Within HSE, interstitial hydrogen in amorphous aluminum tin zinc oxide (Al:Sn:Zn = 1:2:4) (12 potential electron traps sampled, Fermi level at the conduction band bottom) (remark: a learned potential made the glass; not checked against measurements) is found to have a share of sites whose stable charge is +1 of 83 % and a share of sites whose stable charge is -1 of 17 %.